DFT results

formula	symmetry	system	method	remark	result
ordered Hf₀.₅Zr₀.₅O₂	Pc	N-Sr pair (N(O)–Sr(Hf)), polar orthorhombic phase, Hf and Zr in alternate (001) planes, charge +2, spin 1/2, on the O site with 2 Hf and 1 Zr at a mean 2.11 Å, about C1 symmetry, nucleus: Zr with 7 O at 2.05 to 2.44 Å, 3.3 Å from the atom with the most spin	PBEsol on HSE06 geometries	the isotropic part is numerically unsure by about 3 MHz; the isotropic part lacks core polarization	isotropic component of the ⁹¹Zr hyperfine tensor -16.4 MHz
amorphous In-Ga-Zn-O (In:Ga:Zn = 2:1:3)	-	O atom (neighbours Zn at 1.83 Å (which has 3 O), Zn at 1.96 Å (4 O), Zn at 2.02 Å (4 O), In at 2.40 Å (6 O); 2.82 Å from the defect) at an O vacancy (charge +2; the missing O was bonded to 1 Ga and 3 Zn; nearest metals Zn at 2.2 Å, Ga at 2.2 Å, Zn at 2.2 Å, Zn at 2.6 Å and Ga at 3.2 Å)	HSE06 ΔSCF on r2SCAN geometries	not checked against measurements; a learned potential made the glass; includes a lasting rearrangement of the glass; without the cell's charged background, about 0.2 eV higher per unit of positive charge	O 1s core-level binding energy shift relative to the O average in the defect-free film 0.64 eV
AlN	-	Y-vacancy pair (Y(Al)–V(N)), charge +1, atom: N with 3 Al at 1.87 Å and 1 Y at 2.19 Å, 2.2 Å from the defect	r2SCAN ΔSCF	such values missed their lab check	N 1s core-level shift relative to the perfect crystal 0.02 eV; initial-state contribution to the N 1s core-level shift relative to the perfect crystal 0.19 eV; ΔEB(N 1s) due to final-state effects (vs. the pristine host) -0.17 eV
third transition state in the aqueous cleavage of the Si-N bond of Si(NHSiH3)(NH2)2-NHSiH3 (a cluster model of silicon nitride) by F⁻ with NH4⁺	-	3 further explicit waters, etchant at 1 mol/L, its parts already together, associative path; at this point: Si-N breaks	B3LYP-D4/C-PCM	-	distance between the central Si and the leaving N 2.473 Å; abs(ν_imag) 132 cm⁻¹
InAs (F-43m) with Hg on 3.12% of the In sites (5.6×10²⁰ cm⁻³)	-	periodic array of neutral dopants, at the undoped r2SCAN+rVV10 lattice, no spin-orbit coupling	LAK on r2SCAN geometries	the same calculation in HSE06 missed its lab check	optical band gap widening of the undoped host with the same number of holes in the rigid-band model 0.353 eV; Drude effective mass for an equal density of holes in the rigid bands of the undoped host 0.490 m0; unscreened Drude plasma frequency of the pure host with equivalent rigid-band hole doping 1.25 eV
β-Ga₂O₃	C2/m	N-Zn pair (N(O)–Zn(Ga)), charge +2, spin 1, on the Ga site with 4 O at a mean 1.84 Å and the O site with 3 Ga at a mean 1.91 Å, about C1 symmetry, nucleus: O with 3 Ga at 1.85 to 1.94 Å, 2.68 Å from the atom with the most spin	HSE06	the ground state is unsure	PAW-sphere p spin population of the atom 0.024 electrons
bare Mo(110) surface	-	band of the symmetric C-H stretch of CH3 bonded to O (one mode per cell) at the reacting site before the step OMe* → O* + CH3* (earlier: OMe is adsorbed alone), 1.1 nm² supercell	PBEsol	-	average length of the stretching bonds 1.103 Å
interstitial H at the coincidence interface of Si-terminated NiSi2(111) with O-terminated α-quartz SiO2(0001)	-	Γ = 1/0.88 atoms/nm², 7:4 interface supercell, twisted by 19.1°, SiO₂ lattice strained 2.4% and 2.4%	r2SCAN	not checked against measurements; an idealized interface, with no sites tried inside the SiO2; the partner has distorted	minimum segregation energy over all sites, referenced to an interstitial site in bulk NiSi₂ (negative = attractive) -2.06 eV
GaN	P63mc	B on Ga's site at the threading edge (a-type) dislocation, Burgers vector 1/3⟨11-20⟩, line along [0001], glide plane (1-100), core structure: 8 ring, one defect per 10.4 Å of line	HSE06 on r2SCAN geometries	the same calculation in r2SCAN missed its lab check in Si	dislocation binding energy of the defect with charge 0, positive if attractive 3.82 eV
interstitial Ir in amorphous TiSi₂O₆	-	charge state q = +1, arithmetic mean over cells	DD-PBE0 on r2SCAN geometries	not checked against measurements; a learned potential made the glass; a lower path may be missing	Em for migration 10 Å away from the lowest-energy site 2.31 eV
monolayer α-In₂Se₃-type AlInSe₃ whose planes run Se, Al, Se, In, Se from the bottom	-	relaxed from a polar seed structure with metal-anion tetrahedra below and octahedra above	LDA	not checked against measurements; another form is lower than the polar one	absolute VBM position (referenced to the vacuum above) -6.311 eV; E_CBM − E_vac (top side) -5.328 eV
TaC	Fm-3m	randomly placed Cu atoms on Ta sites, 12.0 per 100 lattice sites, or 24% of the Ta sites, atoms at rest, averaged over directions	LDA + Kubo-Greenwood on PBEsol geometries	not fully relaxed	ρ_res 133 uOhm cm; ratio of residual resistivity ρ0 to defect content 11 μΩ cm per % of sites
interstitial Hf in amorphous Hf₄₁Si₁₁N₄₈	-	initial guess: largest voids, structure relaxed, mean across sites	r2SCAN	a learned potential made the glass	electrons lost by Hf at its resting site (Bader analysis) 1.94 e; Hf Bader volume at the local minimum 12.8 Å3; μ(Hf) at the equilibrium site 0 μB; distance from Hf to its nearest neighbor at rest 2.09 Å
amorphous In-Ga-Zn oxide (In:Ga:Zn = 1:2:1)	-	In atom (bonded to 6 O; 3.86 Å from the defect) at an O vacancy (charge +2; the missing O was bonded to 1 In and 2 Ga; nearest metals In at 2.4 Å, Ga at 2.4 Å, Zn at 2.7 Å, Zn at 2.8 Å and Zn at 3.0 Å)	LAK on r2SCAN geometries	such values missed their lab check, which had only other elements; a learned potential made the glass	C_Q(¹¹⁵In) 144 MHz
H-covered Ge(111)	-	reaction GaCl3(g) + H* → GaCl2* + HCl(g) (exchange with a surface group; the two bonds swap partners) at a surface Ge atom, 1.25 nm² cell	r2SCAN+rVV10	-	d(Ga-Ge) of the new bond, product 2.41 Å
hydroxylated m-HfO₂(-111) (2.3 terminal OH, 2.3 bridging OH and 2.3 H₂O per nm²)	-	reaction O-H* + ZnEt2 → O-ZnEt* + C2H6 (first ligand exchange), surface cell area 1.31 nm²	ωB97M-V//r2SCAN+rVV10	not checked against measurements; other bonds change too	reaction energy after desorption of the gaseous product, relative to the separated reactants -1.37 eV; reaction energy to the adsorbed product state, referenced to the separated reactants, before desorption -1.69 eV; desorption energy of the gaseous product 0.32 eV